Calculated properties

| formula | space group | system | method | remark | result |
|---|---|---|---|---|---|
| reaction Pt(CH3)2(CO)2(g) → Pt(s) + 3/2 C(s) + CO2(g) + 3/2 CH4(g) | - | - | optB88-vdW//rev-vdW-DF2 | this method missed its lab check, putting depositions too far uphill | electronic reaction energy -2.75 eV; reaction free energy with each gas at 1 bar (200 °C) -3.29 eV; reaction free energy with each gas at 1 bar (300 °C) -3.40 eV; reaction free energy with each gas at 1 bar (400 °C) -3.50 eV |
| monoclinic zirconia | P2₁/c | complex of a C atom occupying an O lattice site and a F atom occupying an O lattice site (C_O–F_O), charge 0, spin 1/2, on the O site with 4 Zr at a mean 2.21 Å and the O site with 3 Zr at a mean 2.09 Å, about C1 symmetry, nucleus: Zr with 6 O at 2.08 to 2.26 Å and 1 C at 2.27 Å, 2.27 Å from the atom with the most spin | HSE06 | this charge is never the stable one; the isotropic part is numerically unsure by about 3 MHz; the isotropic part lacks core polarization | principal ⁹¹Zr hyperfine value (smallest in size) -33.3 MHz; principal ⁹¹Zr hyperfine value (middle in size) -34.0 MHz; principal ⁹¹Zr hyperfine value (largest in size) -56.9 MHz |
| gaseous IrO(EtCp)(CO) | - | - | ωB97M-V//ωB97X-D3(BJ) | - | ground-state spin multiplicity 1 |
| W monomer on Ru(0001) with a quarter of the first-layer atoms replaced by Ga | - | - | PBEsol | the same calculation in r2SCAN+rVV10 missed its lab check on metal adatoms; the added element's arrangement is assumed | adsorption energy from the free atom (negative if bound) -7.465 eV |
| wurtzite AlN | P63mc | interstitial Al, net spin 0 μB at charge +3 and 1 μB at charge +2, in a metastable form at charge +2 | HSE06 | one charge is never the lowest (negative U); one vibration describes it poorly; from an extrapolated curve; such values missed their lab check | Huang Rhys factor (charge +2, from the geometry of charge +3) 42 |
| F on 1L 1T-HfSe₂ (one adsorbed atom) | - | - | r2SCAN+rVV10 | may depend on the cell and k-mesh | distance to the nearest Hf atom (at the easiest hop's saddle) 2.01 Å; height above the clean surface's outermost atom (at the easiest hop's saddle) 0.46 Å; Bader charge (at the easiest hop's saddle) -0.76 e; magnitude of its Hirshfeld spin moment (at the easiest hop's saddle) 0.00 μB |
| W in place of Hf at the 180° domain wall on (100) in polar orthorhombic (Pca21) HfO2 | - | with the tetragonal pattern kept and the polar layers in register, charge +2, defect at (0, 0, 0) of the non-polar parent's cell, one defect per 51 Å² of wall, wall moving with oxygen staying in its cation tetrahedron | r2SCAN on r2SCAN+rVV10 geometries | not checked against measurements; the fixed cell favours places midway through a step; depends on the cell's width; uncorrected for its images' field, which can attract the wall | barrier for the wall to step through the defect (easier direction) 0.546 eV; barrier for the wall to step through the defect (harder direction) 0.552 eV; highest overall climb for the wall to pass the defect (easier direction) 0.546 eV; highest overall climb for the wall to pass the defect (harder direction) 0.552 eV |
| zinc-blende ZnSe | F-43m | Re on Zn's site | DD-RSH-CAM | - | distance from the Re atom to its nearest neighbour, Se (charge 0) 2.55 Å; displacement of the Re atom from the lattice site (charge 0) 0.02 Å |
| the reaction N2O* → N2* + O* on Rh(111) precovered with 2.5 Me-amd per nm² | - | 1.57 nm² cell, Me-amd: N,N'-dimethylacetamidinate | harmonic transition-state theory on rev-vdW-DF2 | this method missed its lab check on clean surfaces' barriers | log10 of the forward rate constant in s⁻¹ (200 °C) 12.4; log10 of the forward rate constant in s⁻¹ (300 °C) 12.5; log10 of the forward rate constant in s⁻¹ (400 °C) 12.5; log10 of the backward rate constant in s⁻¹ (300 °C, per site at unit coverages) -8.4; log10 of the reaction probability per collision from the gas (300 °C, if the layer doesn't block it) 0.0 |
| In-Zn-O in the amorphous phase (In:Zn at. ratio 1:3) | - | Zn atom (bonded to 3 O; to 4 O without the defect; 3.53 Å from the defect) at interstitial H (charge -1; as H on metal; nearest metals Zn at 1.6 Å, Zn at 1.7 Å, Zn at 2.8 Å, Zn at 3.1 Å and Zn at 3.2 Å) | r2SCAN | not checked against measurements; a learned potential made the glass; usually not the lowest form at this charge; includes a lasting rearrangement of the glass; without the cell's charged background, about 0.2 eV higher per unit of positive charge; with the core hole its sign may differ | initial-state Zn 1s binding-energy shift (relative to its element's mean in the defect-free film) 0.77 eV; initial-state Zn 1s binding-energy shift (relative to the same atom without the defect) 0.47 eV |
| wurtzite beryllium oxide | - | interstitial Ge diffusion, path: the lowest for long-range travel within one plane, charge 0 | r2SCAN | not checked against measurements | migration barrier 0.83 eV |
| gas-phase dissociation MnCp(CO)(PH3) → MnCp(CO) + PH3 | - | - | ωB97M-V//ωB97X-D3(BJ) | not checked against measurements; a ground state's spin is unsure | bond dissociation energy at 0 K 0.58 eV |
| copper | Fm3̄m | ordered alloy with Se substituting for 1 of 16 Cu atoms, charge-neutral Cu₁₅Se supercell (Im-3m) under uniaxial tensile stress along [110] | r2SCAN | - | transverse strain (along [001], at 1% tensile strain) -0.9 %; transverse strain (along [001], at 2.5% tensile strain) -2.1 %; transverse strain (along [001], at 5% tensile strain) -4.5 %; transverse strain (along [001], at 6.2% tensile strain) -5.7 %; transverse strain (along [001], at 7.5% tensile strain) -7.0 %; transverse strain (along [001], at 8.2% tensile strain) -7.7 % |
| reaction Ir(CO)2* → Ir(CO)* + CO* on Si-terminated IrSi(011) (axes b < a < c) precovered with 15.3 Si per nm² | - | surface cell area 1.57 nm² | rev-vdW-DF2 | the barrier may be too high, as the path starts above the reactants' lowest state; the surface itself rearranges; the layer is metastable | Ir-C distance in the transition state (breaking bond) 2.37 Å; magnitude of the transition state's imaginary frequency (rigid slab) 45 cm-1; net Bader charge on the adsorbate in the transition state -2.11 e; zero-point correction to the forward barrier -0.03 eV |
| amorphous Ga-Zn oxide (Ga:Zn = 5:1) | - | Ga atom (with a share of the trapped electrons; neighbours O at 1.87, 1.91 and 1.97 Å; nearest metal Ga at 2.40 Å; 1.56 Å from the defect) at an O vacancy holding one H (charge -1; as H on metal; the missing O was bonded to 3 Ga; nearest metals Ga at 1.6 Å, Ga at 1.7 Å, Ga at 2.1 Å, Ga at 3.2 Å and Ga at 3.6 Å) | LAK on r2SCAN geometries | such values missed their lab check; a learned potential made the glass; metals trap two of the electrons | quadrupole coupling C_Q of ⁷¹Ga -33.0 MHz; field-gradient asymmetry η 0.70 |
| SiH₃Cl(ads) → SiH₂Cl(ads) + H(ads) on C54 TiSi₂(111) (Si termination, C₆H₆ precoverage 1.7 nm⁻²) | - | surface cell area 1.82 nm² | rev-vdW-DF2 | - | Si-H distance in the transition state (breaking bond) 2.22 Å; magnitude of the transition state's imaginary frequency (rigid slab) 219 cm-1; net Bader charge on the adsorbate in the transition state -0.91 e; zero-point correction to the forward barrier -0.04 eV |
| rupture of the Si–N linkage of Si(NHSiH₃)₂(NH₂)-NH₂, a molecular model of silicon nitride, by HF together with H₃PO₄ in aqueous medium | - | associative alternative to the most favorable pathway found, 1 M etchant as a preformed complex, 3 added explicit waters | ωB97M-V/C-PCM//B3LYP-D4 | this method missed its lab check; ωB97M-V's Si-N barriers are far below those from measured etch rates | Gibbs energy barrier at 25 °C (largest rise from the reactants or any minimum reached first) 39.4 kJ/mol |
| amorphous 3:1:1 indium-gallium-zinc oxide | - | O atom (bonded to 3 In and 1 Zn; 3.17 Å from the defect) at interstitial H (charge -1; as a hydroxyl; nearest metals Zn at 2.3 Å, In at 2.4 Å, In at 2.5 Å, In at 3.0 Å and In at 3.2 Å) | HSE06 on r2SCAN geometries | such values missed their lab check; a learned potential made the glass; it may ionize in a larger cell; metals trap two of the electrons, and in HSE06 such forms are almost never as stable as charge +1; the sign means little, as η is near 1 | quadrupole coupling C_Q of ¹⁷O -2.21 MHz |
| gaseous HfCp(OMe)3 | - | name: (cyclopentadienyl)trimethoxohafnium | binary-encounter-Bethe (BEB) theory on G0W0 levels//ωB97X-D3(BJ) | not checked against measurements | total electron-impact ionization cross section at 10 eV 0.335 Å²; total electron-impact ionization cross section at 12 eV 1.85 Å²; total electron-impact ionization cross section at 15 eV 4.71 Å²; total electron-impact ionization cross section at 20 eV 11.4 Å²; total electron-impact ionization cross section at 30 eV 21.0 Å²; total electron-impact ionization cross section at 50 eV 29.2 Å² |
| amorphous In-Ga-Zn oxide (In:Ga:Zn = 2:1:2) | - | Zn atom (neighbours O at 1.90, 1.97 and 1.99 Å; H at 1.84 Å; nearest metal In at 2.97 Å; 1.84 Å from the defect) at an O vacancy holding two H (charge +2; as one H on metal and a hydroxyl; the missing O was bonded to 3 In and 1 Zn; nearest metals Zn at 1.9 Å, In at 2.1 Å, In at 2.2 Å, Ga at 3.7 Å and In at 3.8 Å) | HSE06 ΔSCF on r2SCAN geometries | not checked against measurements; a learned potential made the glass; without the cell's charged background, about 0.2 eV higher per unit of positive charge | core-level Zn 2p binding-energy shift (relative to its element's mean in the defect-free film) 0.73 eV |
| transition state of the gas-phase protolysis Pt(MeCp)(CH3)I2 + HI → Pt(MeCp)I3 + CH4 | - | singlet pathway | ωB97X-D3(BJ) | - | H-C distance (forming bond) 1.33 Å; H-C Mayer bond order (forming bond) 0.44 |
| Mg₃CdTe₄ | P4̄3m | Co atom occupying a Mg lattice site (Co_Mg), ordered phase of the alloy | HSE06 | - | distance from the Co atom to its nearest neighbour, Te (charge 0) 2.66 Å; displacement of the Co atom from the lattice site (charge 0) 0.01 Å; distance from the Co atom to its nearest neighbour, Te (charge -1) 2.63 Å; displacement of the Co atom from the lattice site (charge -1) 0.14 Å |
| reaction ZrCp2Cl2(g) + 2 SiH3N(CH3)2(g) → ZrSi2(s) + 6 C2H4(g) + 2 HCN(g) + 2 HCl(g) | - | - | rev-vdW-DF2 | this method missed its lab check, putting depositions too far uphill | electronic reaction energy 8.33 eV; reaction free energy with each gas at 1 bar (200 °C) 2.88 eV; reaction free energy with each gas at 1 bar (300 °C) 1.81 eV; reaction free energy with each gas at 1 bar (400 °C) 0.76 eV |
| α-cristobalite SiO₂(101) surface with 4.9 single silanol groups per nm² | - | C atom (bonded to H, O and 2 C) of intact adsorbed InMe2(OiPr), adsorbed at an areal density of 0.61/nm² | r2SCAN ΔSCF on r2SCAN+rVV10 geometries | its lab check passed, but had no case like this; at best metastable, as a reacted form is lower | core-level C 1s binding energy (from the vacuum level of the adsorbate-free surface, calibrated to one measured line) 291.81 eV |
| cleavage of the Si–O bond by aqueous F⁻ in the Si(OSiH₃)F₂-OSiH₃ cluster model of SiO₂ | - | 4 extra explicit H2O, [etchant] = 1 M, associative pathway | B3LYP-D4/C-PCM | this method missed its lab check | Gibbs energy rise at 25 °C (between the two points that set ωB97M-V's barrier) 45.1 kJ/mol |
| aqueous conversion of [In(C4H4O6)(OH)(H2O)4] (octahedral, singlet, ligand bound by 1 carboxyl O, protonated at alcohol O ×2) to [In(C4H4O6)(OH)(H2O)3] (octahedral, singlet, ligand bound by 1 alcohol OH and 1 carboxyl O, protonated at alcohol O and coordinated alcohol O) | - | balanced by liquid water; ligand, in any protonation state: L-tartrate | r2SCAN-D4/SMD//B3LYP-D4 with no outer waters | not checked against measurements | standard Gibbs energy change at 25 °C 10.5 kJ/mol |
| InGaZnO4 | - | recoiling O atom, layered, Ga/Zn-ordered structure, axes b < a < c, bonded to 1 Ga and 3 In, 182-atom cell at 0 K, kicked along [-1 0.49 -0.37], 60° from pointing at a bonded neighbour, on a line that passes 0.8 Å from the Zn atom 3.7 Å ahead | r2SCAN molecular dynamics | this method missed its lab check in oxides; may be off, as a trajectory didn't conserve energy well; may depend on the k-points and the cell's size; from the kinematics of one head-on collision with a free atom | minimum H ion energy to give the threshold recoil (for any lasting damage) 88.3 eV; minimum He ion energy to give the threshold recoil (for any lasting damage) 30.8 eV; minimum B ion energy to give the threshold recoil (for any lasting damage) 20.5 eV; minimum F ion energy to give the threshold recoil (for any lasting damage) 19.8 eV; minimum Ar ion energy to give the threshold recoil (for any lasting damage) 24.1 eV; minimum As ion energy to give the threshold recoil (for any lasting damage) 34.0 eV |
| β-gallium oxide | - | Pd atom occupying a Ga lattice site (Pd_Ga), Ga site, CN = 6 (O), d_avg = 2.00 Å, M = 0 μB (q = +1), 1 μB (q = 0) | DD-r2SCAN + one-dimensional multiphonon theory with HSE06 coupling | from an extrapolated curve; other routes probably dominate; depends on where the coupling is taken; such values missed their lab check badly, and real capture can be far faster | direct multiphonon capture cross-section at 300 K (electron capture at charge +1) 6.6e-19 cm² |
| chlorine-terminated Si₀.₅Ge₀.₅ (100) in the 2×1 reconstruction with singly capped dimer atoms | - | one impact of a neutral 15 eV Ar atom, normally incident, offset 0.1 Å from the centre of the widest interatomic gap at the top, straight-line path 1.85 Å from one Ge 1.2 Å below the top and 0.23 Å from a second Ge 2.5 Å below the top, Ts = 0 K, depth positive into the host from its highest atom, negative above | r2SCAN molecular dynamics | one trajectory, not a mean | kinetic energy of the projectile (at 245.1 fs) 3.24 eV |
| hexagonal boron nitride | - | complex of a Si atom occupying a B lattice site and interstitial H (Si_B–Hᵢ), at the measured lattice, charge +1, spin 1/2, about Cs symmetry, nucleus: N with 3 B at 1.45 to 1.46 Å, 2.84 Å from the atom with the most spin | HSE06 | this charge is never the stable one | isotropic ¹⁴N hyperfine coupling a 17.7 MHz; axial ¹⁴N hyperfine coupling b (A∥ = a + 2b) 5.08 MHz; quadrupole coupling eQVzz/h of ¹⁴N 0.18 MHz; field-gradient asymmetry η 0.15; net spin on the atom (in its Voronoi cell) 0.100 electrons; net s spin on the atom (in its PAW sphere) 0.007 electrons |
| α-Al₂O₃(0001) bearing 15.3 bridging OH per nm² (hydroxylated) | - | reaction O-H* + Y(MeCp)3 → O-Y(MeCp)2* + MeCpH (first ligand exchange), 1.37 nm² supercell | r2SCAN+rVV10 | this method missed its lab check on barriers | activation barrier (from the adsorbed state) 1.35 eV; transition-state energy (relative to the separated reactants) 0.31 eV; reverse barrier (from the adsorbed products) 0.84 eV; overall barrier (largest rise from any state to a later one, desorption included) 1.35 eV |
| reaction Cu(hfac)(cod)* → Cu(CF3C(O)CC(CF3)O)(cod)* + H* on Al-terminated θ-CuAl2(001) precovered with 13.7 H per nm² | - | 1.83 nm² cell, cod: 1,5-cyclooctadiene, hfac: hexafluoroacetylacetonate | r2SCAN+rVV10//rev-vdW-DF2 | the same calculation in rev-vdW-DF2 missed its lab check on clean surfaces' barriers; the surface itself rearranges; the layer rearranges into a higher form than its reference, and a lower one may exist; may include a further rebuilding of the surface; the clean surface was searched harder than the layer; it binds differently on the clean surface | energy of the transition state less that on the clean surface, both relative to the gas 1.22 eV |